Q: What does r²SCAN give for Li2HfF6 [P-31m] (remark: without LO-TO splitting)?
A: The ω_max(Γ) is 591 cm^-1.

Q: What does G0W0+BSE give for andalusite (Al2SiO5) (pressure: 8 GPa)?
A: The optical reflectivity at a wavelength of 589 nm is 5.974 %, the refractive index n (λ = 589 nm) is 1.647, the refractive index n (λ = 193 nm) is 1.809 and the k at 193 nm is 0.000.
When Al2SiO5 (andalusite, Pnnm) at ambient pressure is measured, the refractive index is 1.64 (approximate average index).